{"compound": "low-density a-InGaZnO4 (ρ = 4.75 g/cm³)", "system": "Ga atom (bonded to 4 O; 3.48 Å from the defect) at an O vacancy (charge +2; the missing O was bonded to 2 In and 1 Ga; nearest metals Ga at 1.7 Å, In at 2.5 Å, In at 2.7 Å, Zn at 3.1 Å and In at 3.4 Å)", "method": "r2SCAN meta-GGA", "remark": "such values missed their lab check; a learned potential made the glass", "quadrupole coupling C_Q of ⁷¹Ga [MHz]": 19.6, "field-gradient asymmetry η": 0.73}
{"compound": "amorphous Ga-Zn oxide (Ga:Zn = 2:1)", "system": "Ga atom (neighbours O at 1.82, 1.88 and 1.94 Å; H at 1.58 Å; nearest metal Zn at 2.88 Å; 1.58 Å from the defect) at interstitial H (charge -1; as H on metal; nearest metals Ga at 1.6 Å, Ga at 1.9 Å, Ga at 2.6 Å, Zn at 2.7 Å and Zn at 3.2 Å)", "method": "LAK on r²SCAN geometries", "remark": "such values missed their lab check; a learned potential made the glass; usually not the lowest form at this charge; the sign means little, as η is near 1", "quadrupole coupling C_Q of ⁷¹Ga [MHz]": 27.0, "field-gradient asymmetry η": 0.93}
{"compound": "a-In–Ga–Zn–O with cation ratio In:Ga:Zn = 1:2:1", "system": "Ga atom (bonded to 4 O; 3.21 Å from the defect) at interstitial H (charge -1; as H on metal; nearest metals Ga at 1.6 Å, Zn at 2.1 Å, Ga at 2.7 Å, Ga at 3.1 Å and Ga at 3.2 Å)", "method": "HSE06 on r²SCAN geometries", "remark": "such values missed their lab check; a learned potential made the glass; usually not the lowest form at this charge; includes a lasting rearrangement of the glass", "quadrupole coupling C_Q of ⁷¹Ga [MHz]": -8.5}
{"compound": "a-In–Ga–Zn–O with cation ratio In:Ga:Zn = 1:3:2", "system": "Ga atom (bonded to 4 O at 1.84 to 1.94 Å), quenched structure 1, no defects", "method": "HSE06 on r²SCAN geometries", "remark": "such values missed their lab check; a learned potential made the glass", "quadrupole coupling C_Q of ⁷¹Ga [MHz]": 17.2}